Simulation summary

Calculations on neutral Co on the Ge site in rhombohedral Co4GeSi3 in R3 (vs. pure elements, 32 atoms/cell) with PET-OMat-S (machine-learned potential) yield an E_f of 0.89 eV. With DFT (PBE), we obtain for the neutral Cd vacancy in trigonal magnesium cadmium zinc telluride (MgCdZnTe3) in P3m1 (vs. pure elements, 24 atoms/cell) an E_f of 2.56 eV. Calculations on a neutral Ge-on-Si antisite in Hf2GeSiTe2 in P-4m2 (24-atom cell, from the pure elements) with MACE-MPA-0 (machine-learned potential) yield an E_f of 0.19 eV. Calculations on neutral Ge on the Si site (site 3 of 3) in trigonal Ge5Si3 in P3m1 (32-atom supercell, Si-rich conditions) with rev-vdW-DF2 (remark: doubtful: it includes the strain energy of another functional's geometry) yield an E_f of -0.10 eV. With DFT (r2SCAN), we obtain for neutral H in an interstitial position in monoclinic gold silver telluride (AuAgTe4) in P2/c (vs. pure elements, 24 atoms/cell) (remark: doubtful: it includes the strain energy of another functional's geometry) an E_f of 0.94 eV. Calculations on a neutral C interstitial in Ti6CN5 in P-1 (24-atom cell, from the pure elements) with DFT (LDA) (remark: doubtful: it includes the strain energy of another functional's geometry) yield an E_f of 5.46 eV. With DFT (PBEsol), we obtain for the neutral Au vacancy in tetragonal AuIn4 intermetallic in I4/mmm (25-atom supercell, In-rich conditions) an E_f of -0.15 eV. Calculations on the neutral W vacancy in trigonal zirconium tungsten carbide (ZrWC) in P3m1 (vs. pure elements, 27 atoms/cell) with DFT (PBE) yield an E_f of 3.61 eV. Calculations on a neutral monovacancy (site 2 of 2) in orthorhombic elemental silicon in Cmcm (+1% biaxial (11-20) strain, 32-atom supercell, elemental reference states) with PET-OMat-S (machine-learned potential) yield an E_f of 3.29 eV. With DFT (LDA), we obtain for a neutral As interstitial in InGaAsSb in Pmm2 (32-atom cell, from the pure elements) (remark: doubtful: it includes the strain energy of another functional's geometry) an E_f of 1.88 eV. Calculations on neutral Hf on the Zr site in trigonal Zr2HfCN2 in P-3m1 (vs. pure elements, 24 atoms/cell) with vdW-DF-C09 (remark: doubtful: it includes the strain energy of another functional's geometry) yield an E_f of -0.01 eV. Calculations on the neutral Al vacancy in rhombohedral scandium orthoaluminate in R3c (vs. pure elements, 40 atoms/cell) with DFT (r2SCAN) (remark: doubtful: it includes the strain energy of another functional's geometry) yield an E_f of 12.66 eV. Calculations on the neutral Ti vacancy (site 1 of 2) in monoclinic titanium tungsten carbide (Ti3W3C5) in Cm (vs. pure elements, 33 atoms/cell) with SevenNet-0 (machine-learned potential) yield an E_f of 4.96 eV. Calculations on neutral H in an interstitial position in trigonal tin germanide (SnGe2) in P3m1 (24-atom supercell, Ge-rich conditions) with SevenNet-0 (machine-learned potential) yield an E_f of 0.60 eV. Calculations on neutral Ta on the Mo site in trigonal tantalum molybdenum nitride (TaMoN2) in P-3m1 (vs. pure elements, 36 atoms/cell) with DFT (LDA) yield an E_f of -1.22 eV. With DFT (PBE), we obtain for a neutral O vacancy (10-fold site) in Hf3NbO8 in I-42m (24-atom cell, from the pure elements) (remark: doubtful) an E_f of 5.55 eV. With PBE+D3(BJ), we obtain for a neutral O vacancy in GeO2 in I41/amd (30-atom cell, Ge-rich) (remark: doubtful: it includes the strain energy of another functional's geometry) an E_f of 1.82 eV. Calculations on a neutral Mg-on-Sn antisite (site 2 of 2) in MgSn3O4 in I4mm (32-atom cell, from the pure elements) with DFT (LDA) (remark: doubtful: it includes the strain energy of another functional's geometry) yield an E_f of -1.84 eV. With DFT (PBE), we obtain for a neutral Ti vacancy in TiPdSi2 in Pmn21 (32-atom cell, from the pure elements) (remark: doubtful: it includes the strain energy of another functional's geometry) an E_f of 1.46 eV. Calculations on the neutral Ga vacancy (site 2 of 2) in orthorhombic indium gallium aluminum antimonide (InGa2AlSb4) in Pmm2 (-1.6% biaxial strain in the (001) plane ({001} in the parent tetragonal cell), 32-atom supercell, referenced to the pure elements) with DFT (PBEsol) yield an E_f of 1.84 eV. With MACE-MPA-0 (machine-learned potential), we obtain for the neutral Si vacancy (next to 3 C and 1 Ge) in monoclinic Si3C2Ge in C2 (vs. pure elements, 36 atoms/cell) an E_f of 0.58 eV. Calculations on neutral Li in an interstitial position in monoclinic Ga2AlInAs2BiSb in Pm (vs. pure elements, 32 atoms/cell) with SevenNet-l3i5 (machine-learned potential) yield an E_f of -0.53 eV. With DFT (PBE), we obtain for a neutral Ge vacancy (site 2 of 2) in SnGe2Si3N8 in Pm (28-atom cell, from the pure elements) an E_f of 8.03 eV. With SevenNet-l3i5 (machine-learned potential), we obtain for a neutral Pd-on-Se antisite in PdSe in P-3m1 (36-atom cell, Pd-rich) an E_f of -0.46 eV.